Calculated properties

Task: estimate the r2SCAN+rVV10//PBE0-D3(BJ) result for the gas-phase reaction Al(CH3CH(CH2)CH3)2(CH2CHCH2) → AlH(CH3CH(CH2)CH3)(CH2CHCH2) + CH3C(CH2)CH3 (remark: the same calculation in ωB97M-V missed its lab check on main-group barriers; the saddle lies below the separated products; a bond opens before this saddle, over an unknown barrier).
Answer: transition-state enthalpy relative to reactants at 298 K, one step 101.8 kJ/mol

Q: What does PBE0-D3(BJ)//ωB97X-D3(BJ) give for the gas-phase ligand exchange NbH3Cp2 + SiH3N(CH3)2 → NbH2(N(CH3)2)Cp2 + SiH4 (remark: not checked against measurements)?
A: The enthalpy of activation at 298 K (singlet pathway, from separated reactants) is 145.5 kJ/mol.

Q: What does CCSD(T)//PBE0-D3(BJ) give for the gas-phase reaction SeMe2 + H2O → SeMe(OH) + CH4 (remark: not checked against measurements; the barrier from the reactants' complex may be much higher)?
A: The apparent enthalpy barrier of the single step at 298 K, relative to infinitely separated reactants is 357.2 kJ/mol.

Q: What does PBE0-D3(BJ) give for the gas-phase reaction SnMe3(OMe) → SnHMe3 + HCHO (remark: not checked against measurements)?
A: The H$_{TS}$ − H$_{reactants}$ at 298 K, single step is 205.3 kJ/mol and the one-step entropy change on activation at 298 K and 1 bar is -14 J/(mol K).

Task: estimate the rev-vdW-DF2//PBE0-D3(BJ) result for the gas-phase reaction Al(Me-amd)Cl2 → Al(CH3)Cl2 + CH3NCNCH3 (Me-amd: N,N'-dimethylacetamidinate) (remark: the same calculation in ωB97M-V missed its lab check on main-group barriers; the saddle lies below the separated products; a bond opens before this saddle, over an unknown barrier).
Answer: transition-state enthalpy relative to reactants at 298 K, one step 227.6 kJ/mol

Task: estimate the r2SCAN-D4//ωB97X-D3(BJ) result for the gas-phase reaction WF6 + SiH3OSiOSiH3 → W(SiF(OSiH3)2)F5 (second reactant: a molecular model of a twofold Si, which is a silylene; surface modeled: silica) (remark: not checked against measurements).
Answer: enthalpy of activation at 298 K (singlet pathway, from separated reactants) -8.3 kJ/mol

Q: What does ωB97M(2)//PBE0-D3(BJ) give for the gas-phase reaction Ga(NHtBu)3 → Ga(NH2)(NHtBu)2 + Me2C=CH2 (remark: not checked against measurements)?
A: The H$_{TS}$ − H$_{reactants}$ at 298 K, single step is 274.9 kJ/mol.

Task: estimate the r2SCAN-D4//ωB97X-D3(BJ) result for the gas-phase reaction in which SiH$_{2}$Cl$_{2}$ adds oxidatively to the acetylacetonato complex Ir(acac)(CO)$_{2}$ to produce Ir(SiH$_{2}$Cl)(acac)Cl(CO)$_{2}$ (acac: acetylacetonate) (remark: the same calculation in ωB97M-V missed its lab check on activation energies; part of the path wasn't followed, so the barrier may be higher).
Answer: enthalpy of activation at 298 K (singlet pathway, from separated reactants) 70.0 kJ/mol

Q: What does PBE0-D3(BJ) give for the gas-phase reaction Ge(OMe)4 + H2S → Ge(OMe)3(SH) + MeOH (remark: not checked against measurements; the barrier from the reactants' complex may be much higher)?
A: The apparent enthalpy barrier of the single step at 298 K, relative to infinitely separated reactants is 56.2 kJ/mol and the entropy of activation at 298 K and 1 bar (elementary step, from separated reactants) is -162 J/(mol K).

Q: What does PBE0-D3(BJ)//ωB97X-D3(BJ) give for WOF$_{4}$ + CH$_{3}$ → WOF$_{3}$ + CH$_{3}$F (abstraction, gas phase) (remark: the same calculation in ωB97M-V missed its lab check on activation energies; strong spin-orbit coupling is left out)?
A: The activation enthalpy ΔH‡ at 298 K for the doublet pathway from isolated reactants is 78.9 kJ/mol.

Q: What does r2SCAN-D4//PBE0-D3(BJ) give for the gas-phase reaction CdMe2 + HF → CdMeF + CH4 (remark: not checked against measurements; the barrier from the reactants' complex may be much higher)?
A: The apparent enthalpy barrier of the single step at 298 K, relative to infinitely separated reactants is 16.7 kJ/mol.

Task: estimate the PBE0-D3(BJ) result for the gas-phase reaction SiMe3(OEt) + HF → SiMe3F + EtOH (remark: not checked against measurements; the barrier from the reactants' complex may be much higher).
Answer: apparent enthalpy barrier of the single step at 298 K, relative to infinitely separated reactants 66.3 kJ/mol and entropy of activation at 298 K and 1 bar (elementary step, from separated reactants) -151 J/(mol K)